Calculated properties

amorphous InGaZnO4 of low density (5.53 g/cm³), Ga atom (neighbours O at 1.78, 1.89 and 1.90 Å; H at 1.58 Å; nearest metal Zn at 3.07 Å; 1.58 Å from the defect) at an O vacancy holding one H (charge -1; as H on metal; the missing O was bonded to 1 In, 2 Ga and 1 Zn; nearest metals Ga at 1.8 Å, In at 2.5 Å, Ga at 2.5 Å, Zn at 2.7 Å and Zn at 2.9 Å) by r²SCAN ΔSCF (remark: not checked against measurements; a learned potential made the glass; it may ionize in a larger cell; metals trap two of the electrons, and in HSE06 such forms are almost never as stable as charge +1; includes a lasting rearrangement of the glass; without the cell's charged background, about 0.2 eV higher per unit of positive charge) => Ga 2p BE shift vs. mean Ga BE of the defect-free film -0.33 eV
hydroxylated (101) face of α-cristobalite SiO₂ with 4.9 OH nm⁻² present as single silanols, band of the twist of NH2 bonded to Hf and N (mixed with the rock of NH2 bonded to Hf and N; bend of NH bonded to Hf and N; one mode per cell) at the reacting site after the step O-HfCl3* + N2H4 → O-HfCl2(NHNH2)* + HCl (earlier: HfCl4 binds at O-H and loses Cl as HCl), 1.6 nm² cell by GGA-PBEsol (remark: such values missed their lab check in r2SCAN+rVV10; the product may have lower forms) => harmonic wavenumber 1180 cm^-1